Simulation summary

At the HSE06 on r2SCAN geometries level, an ordered alloy formed by replacing 1 out of every 2 Ga atoms with Al in GaN [P6$_3$mc] (wurtzite structure, neutral GaAlN2 cell of symmetry P3m1, Al fills whole (0001) planes, in shear on (10-10) along [-12-10], other stresses relaxed) (remark: on a coarse k-mesh that may miss the band edges) shows a band gap (from the highest filled to the lowest empty level, so zero if the guest adds carriers, at r2SCAN's highest stress) of 3.35 eV.